Cr4N (Fdd2); PET-OMat-S (machine-learned potential); bulk modulus B: 249 GPa
CaSb2O4 (C2/m), neutral hydrogen interstitial, periodic cell with 28 atoms; rVV10 (remark: doubtful: the cell isn't fully relaxed); net spin magnetisation per cell: 0.987 μB; highest spin moment of any atom: 0.054 μB
Ta5Nb2Ni6(10-11) surface (R-3m), t_film = 12.5 Å; HSE06; calculated bandgap: 0.00 eV
L12 Ni3Ge (Pm-3m), substitutional niobium on the nickel site, 1 out of 24; r²SCAN; unit-cell edge length a: 3.566 Å; average distance from the dopant site to its 12 nearest neighbors: 2.589 Å; atomic volume change ΔΩ/Ω0: 2.843 %
delafossite PdCoO2, substitutional boron on the cobalt site, 1 out of 7; PBEsol+U; DOS within ~0.4 eV of EF: 0.219 states/eV per atom
Sc4AgIn2Ga (R-3m); PET-OMAD-S (machine-learned potential); lowest optical-branch frequency at the BZ center (negative for an imaginary mode): 66.49 cm^-1
BaLa2Co(10-10) surface (P-3m1), t_film = 10.5 Å; PBEsol; surface energy σ: 0.64 J/m^2
L10 NiPt, substitutional cadmium on the platinum site, x_Cd = 12.5%; vdW-DF-cx (remark: doubtful); spin polarization ratio near the Fermi energy: -32.21 %; net spin magnetisation per cell: 6.276 μB; highest spin moment of any atom: 0.562 μB
CdZn2SeTe2 (C222), substitutional chlorine on the selenium site, 1 out of 4; HSE06; calculated widest band gap in the vicinity of the Fermi level: 0.855 eV; calculated E_LUMO − E_HOMO: 0.000 eV
Hf2TiS2Se4 (P-3m1), neutral Ti vacancy, 36-atom cell, from the pure elements; rVV10; defect formation enthalpy ΔHf: 6.70 eV
Rh7In3 (C2/m), (110) surface, 7.7 Å film; vdW-DF-cx; work function Φ: 4.53 eV
HfCo3Al2 (P-3m1), neutral hafnium vacancy defect, 36-atom host supercell, chemical potentials taken from the elemental phases; r²SCAN (remark: doubtful); defect formation enthalpy ΔHf: 4.33 eV
Mg3PtAu2 (P4/mmm); PBEsol (remark: without LO-TO splitting); ω_max(Γ): 298 cm^-1
MgY2Cu2(100) surface (P4/mbm), t_film = 3.8 Å; PBEsol; work function Φ: 3.09 eV
Co2NiGa3 (P-3m1); PBEsol (remark: without LO-TO splitting); ω_max(Γ): 246 cm^-1
SrSiVBiO8 (P3); HSE06 (remark: doubtful: the cell and its end members may not have kept one structure); mixing enthalpy with respect to P-3 SrSiV2O8 and P-3 SrSiBi2O8: 35.37 meV per atom